Calculated properties

## monoclinic In2GaAlSe6 (Cm)
GGA-PBE results
mass density: 5.241 g/cm^3
mean NN distance: 2.557 Å
a-axis lattice constant: 16.92 Å
b-axis lattice constant: 3.978 Å
cell parameter along the c axis: 7.673 Å
∠(a, c) of the conventional cell: 100.9 deg

## monoclinic ZnCdGa4Se8 (C2), on the lattice of ZnCdAl4Se8
r²SCAN results
mean NN distance: 2.437 Å
mean distance d_avg of the 4 nearest atoms from the Ga site: 2.423 Å

## monoclinic Sn2CSiO8 (C2)
PBEsol+D3(BJ) results
calculated smallest direct gap: 2.430 eV

## monoclinic Sn2GeSi5 (Cm), +2.4% uniaxial strain along [001]
GFN1-xTB (tight binding) results
total energy per atom referenced to zero strain: 2.819 meV/atom
longitudinal stress in uniaxial tension (+) or compression (−): 1.608 GPa

## tetragonal Li2SrTaNbO7 (I4mm), -3% uniaxial strain along [001], other dimensions held
GGA-PBEsol results
mean NN distance: 2.018 Å
d_min(Li–first shell): 2.025 Å
d_max from Li to its first coordination shell: 2.025 Å

## tetragonal GeYSbSe4 (I-4m2)
PW91 results
remark: doubtful: the gap is so narrow that the bands may be crossed or inverted
calculated smallest direct gap: 0.106 eV

## monoclinic Ga2AlNAs2 (Cm)
r²SCAN results
mean distance d_avg of the 4 nearest atoms from the N site: 2.029 Å

## ScAl2 (Fd-3m), on the lattice of ErAl2
MACE-MPA-0 (machine-learned potential) results
isotropic aggregate VP: 6.885 km s⁻¹
polycrystalline transverse sound velocity: 4.363 km s⁻¹
Debye temperature ΘD from the average sound velocity: 526.0 K